First-principles data

compound & space group & system & functional & remark & result \\
\hline
AuAl2 & Fm-3m & fluorite-type structure, in tension along [100], other stresses relaxed & r²SCAN & - & strain energy at 15% tensile strain 85.7 meV/atom \\
gaseous SbF2Cl & - & name: chlorodifluoroantimony & ωB97X-D3(BJ) & - & ω_1 (harmonic, 6 modes in ascending order) 161 1/cm; ω_2 (harmonic, 6 modes in ascending order) 185 1/cm; ω_3 (harmonic, 6 modes in ascending order) 226 1/cm; ω_4 (harmonic, 6 modes in ascending order) 398 1/cm; ω_5 (harmonic, 6 modes in ascending order) 640 1/cm; ω_6 (harmonic, 6 modes in ascending order) 658 1/cm \\
clean (100)-oriented TiN surface & - & tricarbonyl(trimethylenemethane)ruthenium adsorbed on a full inhibitor layer of benzenethiol (bound by PhSH → C6H5S* + ½ H2; 2.8 per nm²), 1.78 nm² surface unit cell & r2SCAN+rVV10 & its electronic state is in doubt & closest approach of the molecule's O to any inhibitor H atom 2.60 angstrom; Ru height of the precursor above the pristine layer's top heavy atom 1.0 angstrom; q_Bader of the adsorbed molecule -0.03 e \\
MFM capacitor at 0 V (ferroelectric: Pca21 HfO2 (111), both electrodes: Si-terminated NiSi2 (111)) & - & 6-cation-plane slab, NiSi2 in the fluorite structure epitaxially strained to the slab, atomically abrupt contacts, no domain walls, zero of polarization at cubic fluorite & r2SCAN+rVV10 & not checked against measurements & electrode ε2 (lower principal value, matched to film, tensile +) -6.5 %; higher principal epitaxial strain of the electrode on the film (tensile positive) -4.0 % \\
(Mg, Ti)-codoped w-AlN with Mg on 8.33% and Ti on 8.33% of cation sites & - & (0001) growth plane, +2% biaxial strain, disorder represented by a single quasi-random Al40Mg4Ti4N48 supercell & r²SCAN & the same calculation in r2SCAN+rVV10 missed its lab check & electromechanical coupling coefficient k_t² 16.7 % \\
neutral Si–O bond hydrolysis in Si(OH)3–OSiH3 (SiO2 cluster model) in water & - & no further explicit waters, etchant at 1 mol/L, associative path & LC-ωPBE-D3(BJ)/SMD//B3LYP-D4 & this method missed its lab check & ΔG(separated reactants → reactant complex) at 25 °C 9.9 kJ/mol; Gibbs free energy change at 25 °C from the separated reactants to transition state 1 (Si-O bond-forming step) 104.8 kJ/mol; ΔGIM relative to the sum of the isolated reactants (adduct intermediate, T = 25 °C) 100.0 kJ/mol; ΔG‡ of the second TS (Si–O scission with H transfer, 25 °C) measured from the separated reactants 142.9 kJ/mol; G(product complex) − G(separated reactants) at 25 °C 31.1 kJ/mol \\
amorphous Ta2O5 with 4.7 OH per nm² & - & bis(ethylcyclopentadienyl)ruthenium adsorbed on a full inhibitor layer of bis(dimethylamino)dimethylsilane (bound by SiMe2(NMe2)2 + H* → SiC4H12N* + C2H7N; 3.1 per nm²), less one molecule per cell,, 1.27 nm² cell, gas at 10 Pa & transition-state theory on HSE06-D3(BJ)//r2SCAN+rVV10 & not checked against measurements; one patch of a glass that a learned potential made; the slab has a lower form; with estimated vibrations & log10 of the equilibrium fractional coverage of the molecular (non-dissociated) precursor state at 250 °C, ignoring its reactions -7.4 \\
InAs & F-43m & Te on As's site at the coherent twin boundary on (111), a rotation twin, charge +1 & r²SCAN & - & Q_Bader(Te), site nearest the fault plane -0.68 e; nearest-neighbour distance of Te at the site closest to the fault plane 2.891 angstrom; tellurium Bader net charge away from the fault (bulk-like site) -0.67 e; shortest bond length of Te in the bulk-like region away from the fault 2.89 angstrom \\
pyrrole adsorbed on bare Ir(111) & - & intact molecule, surface coverage 0.98 nm^-2 & vdW-DF2 & the same calculation in r2SCAN+rVV10 missed its lab check & electronic adsorption energy ΔE_ads, exothermic negative -0.38 eV \\
product complex for the gas-phase silylation reaction RhCl(CO)2 + Si2H6 → Rh(SiH3)(CO)2 + SiH3Cl & - & spin-zero state & PBE0-D3(BJ)//ωB97X-D3(BJ) & not checked against measurements & enthalpy relative to the separated reactants at 298 K -139.2 kJ/mol \\
bare Mo(110) & - & reaction BH3 → BH2* + H* (dissociative adsorption), 1.12 nm² cell & r2SCAN+rVV10 & - & zero-point vibrational energy (ZPVE) correction to the barrier height, measured from the adsorbed state -0.10 eV; zero-point energy correction to the transition-state energy relative to the separated reactants -0.04 eV; zero-point energy correction to the adsorption energy before reaction 0.06 eV; ZPE correction to the reaction energy, separated reactants → product -0.02 eV \\
surface step CHCHCHCHCH* + O* → CHCHCHCCH* + OH* on the (111) face of copper & - & - & harmonic transition-state theory on RPBE//rev-vdW-DF2 & - & 200 °C forward rate constant per site at unit coverages, log10(k/s⁻¹) 1.9; 300 °C forward rate constant per site at unit coverages, log10(k/s⁻¹) 4.0; 400 °C forward rate constant per site at unit coverages, log10(k/s⁻¹) 5.4; log10 kb (s⁻¹ per site, unit coverages) at 300 °C 0.6 \\
Al(CH3)2ClI* dissociation to Al(CH3)2I* + Cl* on the Al3Sc(111) surface exposing both Al and Sc & - & - & harmonic transition-state theory on rev-vdW-DF2 & this method missed its lab check on barriers & log10 of the forward rate constant in s⁻¹ at 200 °C 9.1; log10 of the forward rate constant in s⁻¹ at 300 °C 9.6; log10 of the forward rate constant in s⁻¹ at 400 °C 10.0; log10 kb (s⁻¹ per site, unit coverages) at 300 °C 8.0 \\
gaseous Se(OMe)2⁻ & - & doublet, anion of: dimethoxoselenium & ωB97X-D3(BJ) & - & Se partial atomic charge (Hirshfeld) -0.11 e; Hirshfeld charge summed over the atoms of a single methoxo ligand -0.45 e; Hirshfeld spin density on Se 0.69; Hirshfeld spin on each OCH3 ligand 0.16 \\
cluster of 5 Cu atoms on a single layer of 1T-PtSe2 & - & lowest-energy 2D structure, lying flat & r2SCAN+rVV10 & the flat form isn't level & min. d(Cu–Cu), intracluster 2.31 angstrom; shortest bond length to surface Se 2.31 angstrom; cluster net charge from Bader analysis 0.62 e; cluster net spin magnetic moment from Hirshfeld analysis 0.0 Bohr magnetons; cluster/support interaction energy with the isolated cluster kept at its adsorbed geometry (positive for attraction) 4.15 eV \\
Sn in place of one Rh atom 4.3 Å below the Al/Rh-terminated RhAl(110) surface & - & - & r2SCAN+rVV10 on rescaled rev-vdW-DF2 geometries & the same calculation in rev-vdW-DF2 missed its lab check on pure metals & impurity formation energy E_form for Sn in place of Rh, relative to the elemental solids α-Sn and Rh 4.74 eV \\
monoclinic (P21/c) HfO2 with Ga on 12.5% of the cation sites and Nb on 12.5% of the cation sites & - & stress-free, one quasi-random Hf24Ga4Nb4O64 cell & r2SCAN+rVV10 & - & one third of the trace of the static dielectric tensor at fixed strain 19.6; lowest eigenvalue of the clamped static dielectric tensor 16.1; intermediate principal static κ at fixed strain 20.4; highest principal static k value at fixed strain 22.3 \\
YAl3N4 & Cm & interstitial C, an ordered alloy & DD-RSH-CAM & - & d_min(C–N), q = +4 1.20 angstrom; d_min(C–N), q = +2 1.33 angstrom; d_min(C–N), q = +1 1.22 angstrom; d_min(C–N), q = 0 1.31 angstrom; d_min(C–N), q = -1 1.39 angstrom; d_min(C–N), q = -2 1.51 angstrom \\
AlHMe2 adsorbed on bare Ge(100), with buckled dimers (p(2×2)) & - & intact molecule, surface coverage 0.78 nm^-2 & r2SCAN+rVV10 & at best metastable, as a reacted form is lower in r2SCAN+rVV10 & Bader net charge on the adsorbed molecule or its fragments 0.25 e; adsorbate-induced shift of the vacuum level -0.37 eV \\
hydroxylated w-ZnO(0001) with a bridging OH coverage of 5.6 nm⁻² & - & N atom (in C6H18N3Sn; bonded to 2 C and Sn) of the adsorbed product of the step O-H* + Sn(NMe2)4 → O-Sn(NMe2)3* + HNMe2, at a coverage of 0.92/nm² & r2SCAN+rVV10 & the slab has an unscreened polarization field; the product may have lower forms & nitrogen–carbon bond length 1.44 angstrom; nitrogen–tin bond length 2.03 angstrom; vertical distance above the highest heavy atom of the adsorbate-free surface 3.3 angstrom \\
AlN(10-10), with one NH2 on each top Al and one H on each top N & - & C atom (in CH3AlCl; bonded to 3 H and Al) of the adsorbed product of the step N-H* + AlMe2Cl → N-AlMeCl* + CH4, coverage 1.08 per nm² & HSE06 ΔSCF on r2SCAN+rVV10 geometries & not checked against measurements; the product may have lower forms & C 1s photoelectron binding-energy shift ΔEb, taking C bonded to 3 H and Al in gaseous AlCl(CH3)2 as zero -2.05 eV \\
ZnInGaO4 (IGZO) & #160 & substitutional barium on the gallium site (Ba_Ga) & HSE06 & - & d_min(Ba–O), q = 0 2.31 angstrom; off-center distance of the Ba dopant, charge state 0 0.10 angstrom; d_min(Ba–O), q = -1 2.35 angstrom; off-center distance of the Ba dopant, charge state -1 0.36 angstrom \\
hexagonal lanthanum sesquioxide & - & Sb_i diffusion, path: the lowest for long-range travel within one plane, charge -1 & HSE06 & not checked against measurements & diffusion barrier 0.01 eV; activation volume for migration (positive when the barrier increases with pressure) 9.0 Å3; rate of change of the diffusion barrier with equibiaxial tensile strain in the (001) plane 11 meV/%; minimum strain derivative of the migration barrier over orientations, uniaxial stress along [100] (tensile strain positive) -7 meV/%; largest (most positive) strain coefficient of the migration energy among orientations, under uniaxial tension along [100] 14 meV/% \\
gas-phase dissociative ionization e⁻ + Ni(CO)2(NCMe) → Ni(CO)2 + MeCN⁺ + 2 e⁻ & - & NCMe: acetonitrile & r2SCAN-D4//ωB97X-D3(BJ) & not checked against measurements & 0 K thermochemical threshold energy 12.92 eV \\
gaseous AlMe2(tBu) & - & name: (tert-butyl)dimethylaluminium & ωB97X-D3(BJ) & - & shortest central atom–ligand distance d(Al–C) 1.956 angstrom; maximum centre-to-ligand Al–C distance 1.970 angstrom; smallest carbon–aluminum–carbon angle 119 °; maximum C-Al-C angle 123 ° \\
hydroxylated monoclinic ZrO2(-111), with 4.5 bridging OH per nm² & - & reaction O-H* + MoCp2H2 → O-MoH2(C5H5)* + CpH (MoCp2H2 = bis(cyclopentadienyl)dihydridomolybdenum), 1.33 nm² cell, gas at 10 Pa & transition-state theory on r2SCAN+rVV10 & this method missed its lab check on sticking probabilities; includes a rearrangement of the surface & Arrhenius activation energy of the reaction from the adsorbed state at 250 °C 1.45 eV; log10 of the prefactor of the reaction from the adsorbed state in s⁻¹ at 250 °C 12.6; log10 k_fwd (k_fwd in s⁻¹, adsorbed reactant) at 250 °C -1.4 \\
protonolysis reaction MoCl4(g) + HCOOH(g) → Mo(HCOO)Cl3(g) + HCl(g) & - & - & ωB97X-D3(BJ) & - & R_Mo–Cl (reacting bond in reactant 1) 2.22 angstrom; Mayer bond index for the Mo-Cl bond that reacts in the first reactant 1.12; Hirshfeld atomic charge on molybdenum in reactant 1 0.61 e; length of the hydrogen–oxygen bond that reacts in the second reactant 0.97 angstrom; BO_Mayer(H–O) of the reacting bond in reactant 2 0.95 \\
isolated neutral Cr–Rb atom pair & - & most stable electronic state found, E = 0 for the dissociated atoms & scalar-relativistic PBE0 & not checked against measurements & interatomic potential at 1.2 Å 53.40 eV; interatomic potential at 1.3 Å 35.89 eV; interatomic potential at 1.4 Å 24.45 eV; interatomic potential at 1.5 Å 16.83 eV; interatomic potential at 1.6 Å 11.50 eV; interatomic potential at 1.8 Å 5.547 eV \\
gaseous Rh(OMe)3⁺ & - & cation of: trimethoxorhodium & ωB97M-V//ωB97X-D3(BJ) & - & ground state multiplicity M 2 \\
Ta(NH)Cl adsorbed on N-terminated ε-TaN(10-11) & - & - & rev-vdW-DF2 & this method missed its lab check & formation energy referenced to solid Ta and gas-phase HCl, NH3 and H2 -3.30 eV \\
GeH2⁻(g) → GeH(g) + H⁻(g) & - & - & ωB97M-V//ωB97X-D3(BJ) & not checked against measurements & dissociation energy at 0 K 3.15 eV \\
bare W(110) surface & - & reaction Hf(NMe2)4 → C8H23HfN4* + H* (by C-H scission; Hf(NMe2)4 = tetrakis(dimethylamido)hafnium) at a full inhibitor layer of methanesulfonic acid (bound by MeSO3H → CH3SO3* + ½ H2; 6.1 per nm²), less one molecule per cell,, 1.48 nm² slab cell, gas phase at 10 Pa & transition-state theory on optB88-vdW//r2SCAN+rVV10 & not checked against measurements; a lower path may exist; a product has no bond to the surface, and might desorb; an unconfirmed saddle; the inhibitors move aside, over an unknown barrier; with estimated vibrations & log10 kr (reverse reaction, kr in s⁻¹) at 250 °C 1.6 \\